{"compound": "Ti₈NbWN₁₀", "space_group": "Cmmm", "method": "DFT-r2SCAN", "remark": "doubtful: the cell and its end members may not have kept one structure", "enthalpy of mixing ΔH_mix from the I4/mmm end members Ti₄NbN₅ and Ti₄WN₅ [meV atom⁻¹]": -1.895}